With r2SCAN+rVV10, we obtain for K3Dy2BiTe6 (C2/m) an electron mass (at 9° from the normal to the ab plane) of 0.69 m_e, an electron mass (at 9° from a) of 1.1 m_e and an electron mass (along b) of 1.3 m_e. Calculations on Ni2InGeO6 (P1) with r2SCAN+U yield an electron mass (at 6° from c) of 2.1 m_e, an electron mass (at 12° from a) of 6.1 m_e and an electron mass (at 10° from the normal to the ac plane) of 30 m_e. With r2SCAN+rVV10, we obtain for Rb4Th2(P2Se6)3 (P-1) an electron mass (at 5° from [1−10]) of 1.8 m_e, an electron mass (at 7° from the normal to the ab plane) of 13 m_e and an electron mass (at 8° from [110]) of 20 m_e. Calculations on CsTiGeI6 (C2) with r2SCAN+U+rVV10 yield an electron mass (at 3° from the normal to the bc plane) of 3.5 m_e, an electron mass (along b) of 22 m_e and an electron mass (at 3° from c) of 24 m_e. With r2SCAN+rVV10, we obtain for SrAcAsSe (R3m) an electron mass (in the ab plane) of 0.36 m_e and an electron mass (along c) of 0.35 m_e. Calculations on BaBiRuO6 (P312) with r²SCAN yield an electron mass (in the ab plane) of 3.0 m_e and an electron mass (along c) of 11 m_e. With r²SCAN, we obtain for TlBiMg2O6 (R3) an electron mass (in the ab plane) of 0.31 m_e and an electron mass (along c) of 0.34 m_e. With r²SCAN, we obtain for CdNiIO6 (P-31c) an electron mass (in the ab plane) of 6.4 m_e and an electron mass (along c) of 13 m_e.